DFT-PBEsol gives CsNa2CuS2 (space group I4/mmm) (remark: doubtful: the cell is unstable against strain in DFT) an elastic constant C11 of 41.48 GPa, an elastic constant C12 of 10.07 GPa, an elastic constant C13 of 22.31 GPa, an elastic constant C33 of 42.62 GPa and an elastic constant C44 of -3.90 GPa.
SevenNet-0 (machine-learned potential) predicts that a neutral O interstitial in Ti8GaC4 (space group I4/m) (26-atom cell, from the pure elements) has a formation energy of -3.8 eV.